A surface Hf atom (bonded to 6 O and H; 1.9 Å below the adsorbate-free surface's top heavy atom; one of 2 alike) beside reacted B2H6 (rearranged) on OH-terminated m-HfO2(-111) (terminal OH: 2.3 nm⁻², bridging OH: 2.3 nm⁻²) (coverage 0.76 × 10¹⁴ cm⁻²) was studied in HSE06 ΔSCF on r2SCAN+rVV10 geometries (remark: its lab check passed, but had no case like this; its calibration, in a metal, may not carry over; other products may be lower; less sure for a transition metal in a compound), where its Hf 4f7/2 BE (vs. E_vac of the adsorbate-free surface, one-point calibration to experiment) equals 21.40 eV.